First-principles data

Formula  Space group  Case  Method  Result
monoclinic Ga$_{3}$In$_{5}$N$_{8}$  Pm, No. 6  zinc-for-indium substitution ($\mathrm{Zn_{In}}$) (site 3 of 5), 1 in every 10 substituted  DFT (r2SCAN)  lattice constant a 5.897 Å; lattice constant b 3.368 Å; lattice constant c 11.04 Å; mean distance from the doped site to its 4 nearest neighbours 2.066 Å; change in volume per atom -1.484 %
LaCoIn5  P4/mmm  Zr substituting for La, 1 in 4  DFT (r2SCAN)  lattice constant a 4.587 Å; lattice constant c 7.574 Å; mean distance from the doped site to its 12 nearest neighbours 3.202 Å; change in volume per atom -2.857 %
monoclinic Hf$_{4}$S$_{10}$Zr  C2/m, No. 12  arsenic-for-sulfur substitution ($\mathrm{As_{S}}$) (site 1 of 5), doped with 5% arsenic  r2SCAN+D3(BJ)  lattice constant a 13.11 Å; lattice constant b 3.627 Å; lattice constant c 14.01 Å; mean distance from the doped site to its 3 nearest neighbours 2.678 Å; change in volume per atom -0.551 %
hexagonal AlNiZr  P-62m, No. 189  hafnium-for-zirconium substitution ($\mathrm{Hf_{Zr}}$), 1 in every 9 substituted  DFT (r2SCAN)  lattice constant a 6.872 Å; lattice constant c 3.473 Å; mean distance from the doped site to its 11 nearest neighbours 2.849 Å; change in volume per atom -0.299 %